Computed values

Crystal	Symmetry	System	measured	Theory	Result
gamma-eucryptite (AlLiO4Si)	Pc	at a temperature of 300 K	-	r2SCAN	frequency below which heat is carried in 100 nm grains (50%) 87 cm-1; frequency below which heat is carried in 100 nm grains (90%) 235 cm-1
BaS3Sn	Pnma	-	BaS3Sn (monoclinic): density 4.14 g/cm³ (experimental)	r2SCAN+rVV10	energy above hull 0.0 meV/atom; cohesive energy 4.36 eV/atom; density 4.79 g/cm³; formation energy with spin-orbit coupling -1.370 eV/atom
calcium ferrite-type CaAl2O4	Pnma	-	-	r2SCAN	strongest infrared line 446 cm-1; strongest infrared line's intensity 1102 km/mol; total infrared intensity 5509 km/mol; highest polar longitudinal frequency 812 cm-1
Cu3SSe3Ta	R3m	-	-	r2SCAN	electronic permittivity 6.40; ionic permittivity 0.27; refractive index 2.53; birefringence 0.020; reflectance below the gap 0.188; electronic polarisability 27.3 Å³ per formula unit